Calculations on the Cu2Sb-type Fe<sub>2</sub>As (1 0 0) surface (9.2 Å film) with LDA yield a net magnetization of 1.38 Bohr magnetons per atom. Calculations on the ordered AlP<sub>0.2</sub>As<sub>0.6</sub>Sb<sub>0.2</sub> (11-20) surface (#160) (8.1 Å film) with r2SCAN yield an average nearest-neighbour interatomic distance of 2.426 angstrom, a film thickness measured between the outermost atomic centers of 7.284 angstrom and a smallest interatomic separation of 2.315 angstrom. Calculations on the ordered PtGe<sub>0.5</sub>Si<sub>0.5</sub> (1 0 0) surface (#31) (3.7 Å film) with PET-OMAD-S (machine-learned potential) yield a surface energy γ of 1.16 J m⁻². Experimentally, the (110) surface of InSb (F-43m) has an ionisation energy of 4.77 eV (single crystal, (110) face, 300 K, p-type, 5e14 cm-3, photoelectric emission). Calculations on the (110) surface of zinc-blende InSb (F-43m) (11.7 Å film) with HSE06+D3(BJ) yield a valence band maximum below the vacuum level of 4.91 eV. Calculations on RuCoAl<sub>2</sub> (#225) with PET-OMat-S (machine-learned potential) yield a ΔH<sub>f</sub> of -0.63 eV atom⁻¹. Calculations on ordered PbZr<sub>0.5</sub>Ti<sub>0.5</sub>O<sub>3</sub> (#107) with PBE yield a ΔH<sub>f</sub> of -2.41 eV atom⁻¹. Calculations on NbWS<sub>2</sub>Se<sub>2</sub> (#8) with PBE+D3(BJ) yield a bulk modulus K of 59 GPa. With HSE06@PBE, we obtain for an atomically thin sheet of PbHgTe<sub>2</sub> (#160) (2 layers) a theoretical E<sub>gap</sub> of 0.88 eV. With PBE+D3(BJ), we obtain for Sc<sub>Hf</sub> in HfZrTiSe<sub>6</sub> (#156) (1 in 4) (remark: doubtful: the average over energy may be far from the value at the Fermi level itself, and can even change the other way) a mean density of states in a window of roughly ±0.4 eV centred on E<sub>F</sub> of 0.245 states/eV per atom. With LDA, we obtain for TiNbO4 (Cmmm) an a of 6.555 angstrom, a lattice constant b of 6.674 angstrom, a unit-cell parameter c of 2.939 angstrom, a density ρ of 5.290 g/cm^3, an average nearest-neighbour interatomic distance of 1.968 angstrom and a smallest interatomic separation of 1.958 angstrom. Calculations on the (001) surface of SnS2 (Fd-3m) (10.5 Å film) with PBE yield an average nearest-neighbour interatomic distance of 2.548 angstrom, a film thickness measured between the outermost atomic centers of 8.404 angstrom and a smallest interatomic separation of 2.489 angstrom. Calculations on the ordered Ta<sub>0.5</sub>Nb<sub>0.5</sub>N (11-20) surface (#187) (4.4 Å film) with LDA yield a mean density of states in a window of roughly ±0.2 eV centred on E<sub>F</sub> of 0.749 states/eV per atom. Calculations on the WCo (11-20) surface (#187) (4.0 Å film) with PBE yield a surface energy γ of 2.67 J m⁻². Calculations on Sb substituting for Bi in MnBi (P63/mmc) (25% Sb) with revPBE (remark: doubtful) yield a mean density of states in a window of roughly ±0.4 eV centred on E<sub>F</sub> of 0.499 states/eV per atom and a spin polarisation of the electronic states near the Fermi level of -2.64 %. Calculations on V<sub>Te</sub><sup>0</sup> (next to 2 Bi and 1 Sb) in a sheet of BiSbSeTe<sub>2</sub> (20-atom cell) with HSE06@PBE (remark: doubtful) yield a CBM depth below vacuum of 4.10 eV. With r2SCAN, we obtain for TlSbTe2 (R-3m) a theoretical E<sub>g</sub> (direct) of 0.334 eV.